DFT results

[LAK on r2SCAN geometries] amorphous InGaZnO4 (cooled at 3 K/ps), O atom (bonded to 2 Ga and 1 Zn; to 1 In, 2 Ga and 1 Zn without the defect; 2.46 Å from the defect) at an O vacancy (charge 0; the missing O was bonded to 2 Ga and 2 Zn; nearest metals Ga at 1.5 Å, Zn at 1.8 Å, Zn at 1.9 Å, Ga at 2.4 Å and Zn at 3.5 Å) (remark: such values missed their lab check; a learned potential made the glass): nuclear quadrupole coupling constant C_Q of ¹⁷O = 4.67 MHz